At the HSE06 level, Au8Ag3Al2(010) (Cmmm) (14.9 Å film) (remark: doubtful: it includes the strain energy of another functional's geometry) shows a surface energy σ of 1.1 J/m2.
At the r2SCAN level, MgGa3(111) (Pm-3m) (9.5 Å film) (remark: doubtful) shows a surface energy σ of 0.5 J/m2.
According to HSE06, the (11-20) surface of AlNbCN (P3m1) (8.1 Å film) (remark: doubtful: it includes the strain energy of another functional's geometry) has a surface energy σ of 1.5 J/m2.
According to r2SCAN, BeCd2SeTe2(100) (I-4m2) (8.5 Å film) has a surface energy σ of 0.3 J/m2.
Experimentally, InP (F-43m) has a surface energy of 0.86 J/m² (single crystal, (110) face, indentation bend fracture). According to PET-MAD-S 1.6 (machine-learned potential), the (001) facet of indium phosphide (InP) (P4_2/mnm) (6.2 Å film) has a surface energy σ of 0.8 J/m2.
At the PBEsol level, La3Ag2Zn(110) (P4/mmm) (5.3 Å film) shows a surface energy σ of 0.9 J/m2.
At the HISS level, Nb2CN(11-20) (P3m1) (7.7 Å film) (remark: doubtful: it includes the strain energy of another functional's geometry) shows a surface energy σ of 2.8 J/m2.
According to r2SCAN, CaPd2GeSi(100) (I4mm) (4.2 Å film) has a surface energy σ of 1.1 J/m2.
At the r²SCAN+SOC level, the (010) surface of Pb4SnS4Se (Cm) (6.3 Å film) (remark: doubtful: it includes the strain energy of another functional's geometry) shows a surface energy σ of 0.4 J/m2.
At the PET-OMat-S (machine-learned potential) level, Pb3SnSSe3(010) (Cm) (10.6 Å film) shows a surface energy σ of 0.3 J/m2.
At the HISS+SOC level, Y2Sb(100) (P4/nmm) (6.6 Å film) (remark: doubtful: it includes the strain energy of another functional's geometry) shows a surface energy σ of 1.0 J/m2.
At the HSE06 level, Sc3RhCo2(101) (P4/mmm) (11.8 Å film) (remark: doubtful: it includes the strain energy of another functional's geometry) shows a surface energy σ of 2.1 J/m2.